| formula | space group | case | theory | result |
|---|---|---|---|---|
| CoPd2Se2 | No. 72 | (101) facet, top layer Pd, then Se | r²SCAN | displacement of surface palladium atoms away from the middle of the slab -0.91 Å |
| Mg2Al2Se5 | P-3m1 | (0001) surface, ending in Se over Al | r2SCAN+rVV10 | displacement of surface selenium atoms away from the middle of the slab 0.00 Å |
| C4H14Br4N2Pb | No. 2 | (-111) facet, top layer Br, then HBr, 4 H, H2Br, H, C, HBr, N and C2NH3 | r2SCAN+rVV10 | displacement of surface bromine atoms away from the middle of the slab 0.00 Å |
| NaGe3P3 | No. 26 | (010) facet, top layer NaP, then Ge | r²SCAN | displacement of surface sodium atoms away from the middle of the slab -0.35 Å; displacement of surface phosphorus atoms away from the middle of the slab 0.14 Å |
| Ca2YAu3 | Cmmm | (130) surface, ending in half a plane of Au over Au and Ca2Y | r²SCAN | displacement of surface gold atoms away from the middle of the slab -0.27 Å |
| KY(SeO3)2 | No. 62 | (101) facet, top layer O, then 2 K | r²SCAN | displacement of surface oxygen atoms away from the middle of the slab -0.19 Å |
| HgCd2O3 | R-3m | (10-14) surface, ending in O over Cd | r²SCAN | displacement of surface oxygen atoms away from the middle of the slab -0.08 Å |
| A15 Nb3Al | Pm-3n | (111) surface, ending in half a plane of Al over 3 Nb | r²SCAN | displacement of surface aluminum atoms away from the middle of the slab -0.27 Å |